First-principles data

[DD-RSH-CAM] mercurous iodide (space group I4/mmm): calculated minimum vertical band gap = 2.830 eV
[SOGGA11] SnAlFe (space group I4mm), +2.25% isotropic strain within the (001) plane: electronic DOS in a window of about ±0.2 eV centered on the Fermi energy = 0.237 states/eV per atom, average Fermi velocity = 5.035 10⁵ m/s, electron spin polarization in an energy window around EF = 88.29 %, maximum local spin moment = 1.210 Bohr magnetons, E_strain = 3.995 meV per atom, average in-plane stress (σxx + σyy)/2 (tensile > 0) = 1.920 GPa
[DFT (PBEsol)] cobalt(III) sulfide (space group R-3c): electronic DOS in a window of about ±0.2 eV centered on the Fermi energy = 0.278 states/eV per atom
[r2SCAN meta-GGA] ScZr4In (space group Cmmm): a-axis lattice constant = 4.446 Å, unit-cell parameter b = 14.41 Å, c = 4.311 Å, density = 6.308 g/cm³, average distance from each atom to its closest neighbor = 3.097 Å